Simulation summary

transition-state theory on HSE06-D3(BJ)//r²SCAN+rVV10 predicts that the etch step H2O2(g) → H2O (near the surface, with no covalent bond to it) + O (on its neighbour Si and a further Si), with the surface's Si-Si parted (the first reaction of H2O2 near the Si-Si back bond of (*Ge)(*Si)(*SiH)SiH; Ge in place of one of the site's Si neighbours) on Si(100)-(2×1) passivated with one H per dimer atom (two per dimer) (1.18 nm² cell) (remark: r2SCAN+rVV10 missed its lab check on barriers; another bond may react more easily) has a log10 of the rate of passing over the activation barrier in s⁻¹ per available site, gas reactant at 1 Torr, 25 °C of -13.6, a log10 of the rate of passing over the activation barrier in s⁻¹ per available site, gas reactant at 1 Torr, 250 °C of -6.8, a log10 of the rate of passing over the activation barrier in s⁻¹ per available site, gas reactant at 1 Torr, 600 °C of -2.9, a log10 of the surface reaction rate constant in s⁻¹ at 25 °C, from the adsorbed state of -7.3 and a log10 of the surface reaction rate constant in s⁻¹ at 250 °C, from the adsorbed state of 0.9. transition-state theory on HSE06-D3(BJ)//r²SCAN+rVV10 gives the etch step Cl2(g) → Cl (on 1 O) + Cl (on 1 Ti) (Cl2 breaking its Cl-Cl bond) on adsorbate-free anatase TiO2(101) (1.16 nm² cell) (remark: not checked against measurements) a log10 of the rate of passing over the activation barrier in s⁻¹ per available site, gas reactant at 1 Torr, 25 °C of -5.5, a log10 of the rate of passing over the activation barrier in s⁻¹ per available site, gas reactant at 1 Torr, 250 °C of -2.2, a log10 of the rate of passing over the activation barrier in s⁻¹ per available site, gas reactant at 1 Torr, 600 °C of -0.2, a log10 of the surface reaction rate constant in s⁻¹ at 25 °C, from the adsorbed state of -3.0, a log10 of the surface reaction rate constant in s⁻¹ at 250 °C, from the adsorbed state of 3.4 and a log10 of the surface reaction rate constant in s⁻¹ at 600 °C, from the adsorbed state of 6.8.